* atomic H on Si-terminated CoSi₂(111) with 6.1 H per nm² preadsorbed, 1.49 nm² surface supercell: optB88-vdW//rev-vdW-DF2 (remark: the same calculation in rev-vdW-DF2 missed its lab check on clean surfaces) ΔE_f (vs. H₂(g)) -0.29 eV
* SiH₃N(CH₃)₂/NiSi(111) (Ni/Si termination, acac precoverage 1.9 × 10¹⁴ cm⁻²), 1.54 nm² cell, acac: acetylacetonate: rev-vdW-DF2 (remark: an adsorbed state may be short-lived) Bader net charge Q_ads 0.01 e, adsorbate-induced work function change -0.04 eV, harmonic ν_max of the adsorbate 3012 cm⁻¹
* amorphous In-Ga-Zn oxide (In:Ga:Zn = 1:2:1), O atom (neighbours Ga at 1.91 Å (which has 4 O), Ga at 1.92 Å (4 O), In at 2.28 Å (5 O), In at 2.38 Å (6 O)), defect-free, quenched sample 5: LAK ΔSCF on r2SCAN geometries (remark: not checked against measurements; a learned potential made the glass) core-electron binding energy shift ΔCEBE of O 1s from the O mean in the defect-free film 0.66 eV
* MeOH adsorbed on fluorinated bixbyite In2O3(111), with 10.1 F per nm², molecular adsorbate, areal density 0.56 nm⁻²: r2SCAN+rVV10 (remark: one of several forms of this termination) sum of the net atomic Bader charges over the adsorbate 0.09 e, adsorption-induced change in vacuum level, ΔE_vac -0.38 eV